| formula | system | functional | remark | result |
|---|---|---|---|---|
| bare (10-10) face of AlN | surface N atom (bonded to 3 Al, and to C of the adsorbate; 0.1 Å above the adsorbate-free surface's top heavy atom) beside reacted Sn(NMe2)4 (split into C4H12N2Sn (on Al and N), C2H6N (on Al and N) and C2H6N (on Al)), adsorbed at an areal density of 0.59/nm² | PBEsol ΔSCF on r2SCAN+rVV10 geometries | its lab check passed, but had no case like this; other products may be lower | EB(N 1s) (adsorbate-free surface E_vac = 0, calibrated to one experimental line) 403.17 eV; ΔBE(N 1s) vs. the substrate peak 1.81 eV |
| clean cubic TaN(100) in a distorted geometry | surface N atom (bonded to 5 Ta, and to W of the adsorbate; 0.6 Å below the adsorbate-free surface's top heavy atom) beside intact adsorbed WCl5, adsorbed at an areal density of 0.65/nm² | r2SCAN ΔSCF on r2SCAN+rVV10 geometries | its lab check passed, but had no case like this; the thin slab distorts; the surface is metastable, as it has a lower form; the slab is probably too thin, so it may be 0.4 eV off | N 1s binding energy (referenced to the Fermi level, calibrated to one measured line) 397.97 eV; ΔBE(N 1s) vs. the substrate peak -0.45 eV; N 1s core-level shift excluding final-state screening, relative to the same line of the substrate -0.50 eV; final-state relaxation term in BE(N 1s) − BE(substrate N 1s) 0.05 eV |
| a-Si₃N₄ whose surface holds 4.3 F and 4.3 NH per nm² | surface N atom (bonded to H and Si, and to O of the adsorbate; 0.4 Å below the adsorbate-free surface's top heavy atom) beside reacted O3 (split into O (on N) and O2 (on Si)), adsorbed at an areal density of 0.86/nm² | r2SCAN ΔSCF on r2SCAN+rVV10 geometries | its lab check passed, but had no case like this; one small patch, and a learned potential made the glass; the surface is metastable, as it has a lower form; other products may be lower | EB(N 1s) (adsorbate-free surface E_vac = 0, calibrated to one experimental line) 405.44 eV; ΔBE(N 1s) vs. the substrate peak 2.62 eV; N 1s core-level shift excluding final-state screening, relative to the same line of the substrate 2.33 eV; final-state relaxation term in BE(N 1s) − BE(substrate N 1s) 0.29 eV |
| bare (110)-oriented molybdenum surface | N atom (bonded to C and W, and to Mo of the surface; one of 2 alike) of intact adsorbed W(NtBu)2(NMe2)2, adsorbed at an areal density of 0.65/nm² | PBEsol ΔSCF on r2SCAN+rVV10 geometries | its lab check passed, but had no case like this; partly dissociated, with a bond stretched by over 18%; at best metastable, as a reacted form is lower | N 1s binding energy (referenced to the Fermi level, calibrated to one measured line) 397.18 eV |